DFT results

crystal & space group & functional & remark & mixing energy relative to AgAuS and AgAuSe in the P21/m structure [meV atom⁻¹] \\
\hline
monoclinic ordered AgAuSe$_{0.25}$S$_{0.75}$ & Cm, #8 & GGA-PBEsol & doubtful: the cell and its end members may not have kept one structure & 3.487 \\